| compound | space group | system | functional | calculated E_gap [eV] |
|---|---|---|---|---|
| In₂AlSbAs₂ | I-4m2 | (001) in-plane biaxial strain of -2% | r2SCAN | 0.27 |